r2SCAN+rVV10 run on amorphous WO3 network, reaction W-O + HF → W-F + H-O of one molecule with one W-O bond, before reaction, molecule next to a 1.93 Å scissile bond chosen as representative, where the attacked tungsten has 6 O ligands and the leaving oxygen binds 2 W at 109° to the bond (remark: a learned potential made the glass; its cells are open ones, with large voids) finished: internuclear distance r between the attacked tungsten and the leaving oxygen = 1.92 Å, distance between the attacked W and the F of the molecule = 3.99 Å, distance d(F–H) between the molecule's F and the H being transferred = 0.94 Å, separation between the departing oxygen and the hydrogen being transferred = 2.82 Å